Within MACE-MPA-0 (machine-learned potential), substitutional silver on the barium site in Ba2NbZrO6 (P4/mmm) (1 in 8) is found to have a ΔE_sub of 4.35 eV.

Within GGA-PBE, substitutional technetium on the rhenium site in BaSrLiReO6 (F-43m) (1 in 4) (remark: doubtful) is found to have a ΔE_sub of 1.13 eV.

Within GGA-PBEsol, substitutional tin on the arsenic site (site 3 of 3) in In6PAs5 (P2) (1 in 10) (remark: doubtful: it includes the strain energy of another functional's geometry) is found to have a ΔE_sub of 1.32 eV.

N substituting for C in 2H-SiC (P63mc) (1 in 18) was studied in SCAN (remark: doubtful: it includes the strain energy of another functional's geometry), where its ΔE_sub equals 0.66 eV.

Within PET-OMat-S+D3(BJ) (machine-learned potential), Al substituting for Si (site 3 of 4) in SiO2 (P1) (1 in 8) is found to have a ΔE_sub of 2.38 eV.

Substitutional zinc on the iron site in LaFeSi (P4/nmm) (1 in 8) was studied in r2SCAN+rVV10, where its ΔE_sub equals 0.09 eV.

Within LDA, substitutional tantalum on the hafnium site (next to 2 C and 4 N) in Hf2CN (P-1) (1 in 16) (remark: doubtful: it includes the strain energy of another functional's geometry) is found to have a ΔE_sub of 1.38 eV.

Within GGA-PBE, substitutional nitrogen on the oxygen site (next to 3 Mn) in Cd2Mn3O8 (P6_3mc) (1 in 16) is found to have a ΔE_sub of 3.49 eV.

Within r2SCAN+D3(BJ), Te substituting for S in HfSSe (P21/m) (1 in 8) is found to have a ΔE_sub of 1.48 eV.

Substitutional arsenic on the sulfur site (site 3 of 3) in Hf2S3Se (P3m1) (1 in 12) was studied in r2SCAN+D3(BJ), where its ΔE_sub equals 2.92 eV.

Substitutional oxygen on the nitrogen site (site 4 of 4) in Mg2GeSiN4 (P2_1) (1 in 16) was studied in GGA-PBEsol, where its ΔE_sub equals -0.44 eV.

Within GGA-PBEsol, substitutional oxygen on the nitrogen site in CdZrN2 (R-3m) (1 in 14) is found to have a ΔE_sub of -2.07 eV.

Within GGA-PBE, substitutional indium on the cadmium site in CdPbSSe (R3m) (1 in 7) is found to have a ΔE_sub of 0.35 eV.

Within SevenNet-0 (machine-learned potential), substitutional barium on the potassium site in RbKCl2 (P4/mmm) (1 in 8) is found to have a ΔE_sub of -1.75 eV.

Within GGA-PBEsol, substitutional boron on the carbon site in Si2CGe (P3m1) (1 in 9) (remark: doubtful) is found to have a ΔE_sub of -1.47 eV.

Ge substituting for Si in YIr2Si2 (I4/mmm) (1 in 10) was studied in PET-OMat-S (machine-learned potential), where its ΔE_sub equals 0.84 eV.